{"formula": "cubic SrN2O6(110) with a rutile IrO2(100) overlayer", "xc": "r2SCAN+rVV10 with HSE06 band edges", "remark": "this method failed a lab check: a barrier's change between two metals on one substrate", "electron barrier [eV]": 1.64, "hole barrier [eV]": 4.14}
{"formula": "hexagonal MoSe2(0001) with a fcc Al(111) overlayer", "xc": "r2SCAN+rVV10 with HSE06 band edges", "remark": "this method failed a lab check: a barrier's change between two metals on one substrate", "electron barrier [eV]": 0.55, "hole barrier [eV]": 0.85}
{"formula": "Er deposited on AlGaSb2(001)", "xc": "r2SCAN with HSE06 band edges", "remark": "this method failed a lab check: a barrier's change between two contacts on one III–V crystal; this method failed a lab check: a barrier's change between two nitrides or other such compounds on Si or Ge; 4f levels left out", "electron barrier [eV]": -0.01, "hole barrier [eV]": 0.86}
{"formula": "I4/mcm Ir3Si(101) on P4/ncc Sr3SiO5(110)", "xc": "r2SCAN+rVV10 with HSE06 band edges", "remark": "this method failed a lab check: a barrier's change between two metals on one substrate", "electron barrier [eV]": 3.45, "hole barrier [eV]": 2.16}